Within r2SCAN meta-GGA, Mn3ZnCN in P-3m1 is found to have a resistivity × MFP, worst axis of 42.5 ×10⁻¹⁶ Ω m².
Y2SbO2 in I4/mmm was studied in r2SCAN meta-GGA, where its abs. cross section per particle volume (small sphere in water, 400–700 nm) equals 26 μm²/μm³ and its abs. cross section per particle volume (small sphere in water, 700–1350 nm) equals 3.8 μm²/μm³.